Calculated properties

chlorinated α-Al2O3(0001), with 5.1 terminal Cl and 5.1 bridging OH per nm², recoil ejection of AlCl from the surface, kick along the outward normal to the group fragment of 1 Al and 1 Cl as a whole, which has 3 Al-O bonds to the surface and whose Al lies 2.09 Å below the highest atom, 1.37 nm² cell at 0 K, one trajectory after a recoil of 20.64 eV
functional: r2SCAN molecular dynamics
rise of the fragment of 1 Al and 1 Cl (at 65.26 fs): 3.54 Å